Calculations on Mo3MnSn2C2 (#156) with PET-OMat-S (machine-learned potential) yield a formation energy per atom of -0.01 eV/atom.